First-principles data

ZrScInC (P-6m2), -3% equibiaxial strain in (10-10) by revTPSS -> density of states within about 0.2 eV of the Fermi level 0.578 states/eV per atom
W3GeSi5 (Imm2) by PBE (remark: doubtful) -> density of states within about 0.2 eV of the Fermi level 0.109 states/eV per atom
Zn4VN4 (P-43m) by TPSS -> density of states within about 0.2 eV of the Fermi level 0.319 states/eV per atom, spin polarisation near the Fermi level 78.63 %, largest spin moment on one atom 0.898 μB
rhenium hexachloride (R-3), at 6 GPa by PBEsol -> density of states within about 0.2 eV of the Fermi level 0.564 states/eV per atom, spin polarisation near the Fermi level 40.36 %, largest spin moment on one atom 0.714 μB
ZrRuSi (P-62m), +3% biaxial strain in the (11-20) plane by PBE -> density of states within about 0.2 eV of the Fermi level 0.466 states/eV per atom, energy relative to the unstrained cell 28.83 meV/atom, mean in-plane stress, positive in tension 8.997 GPa
Sc4YN5 (I4/mmm), uniaxial strain ε = -1% along [001] by PBE -> density of states within about 0.2 eV of the Fermi level 0.022 states/eV per atom, energy relative to the unstrained cell 1.322 meV/atom, uniaxial stress, positive in tension -3.570 GPa
MnFePd6 (P4/mmm) by PBE -> density of states within about 0.2 eV of the Fermi level 0.692 states/eV per atom, spin polarisation near the Fermi level -18.72 %, largest spin moment on one atom 3.726 μB
TiRh3 (Pm-3m) by PBEsol -> density of states within about 0.2 eV of the Fermi level 0.878 states/eV per atom
CaGeSi (R3m) by TPSS -> density of states within about 0.2 eV of the Fermi level 0.194 states/eV per atom, mean Fermi velocity 4.225 10⁵ m/s
PtNiGeSi (Pmc2_1), strained +2.25% in shear between [001] and [100] by PBE -> density of states within about 0.2 eV of the Fermi level 0.254 states/eV per atom
NbMoN2 (P-3m1) by PBEsol -> density of states within about 0.2 eV of the Fermi level 0.381 states/eV per atom, mean Fermi velocity 6.215 10⁵ m/s
L12 Fe3Ge by r2SCAN -> density of states within about 0.2 eV of the Fermi level 0.394 states/eV per atom, mean Fermi velocity 5.311 10⁵ m/s, spin polarisation near the Fermi level 6.69 %, shear modulus (Hill average) 72.93 GPa, Young's modulus (Hill average) 190.1 GPa, elastic constant C11 213.4 GPa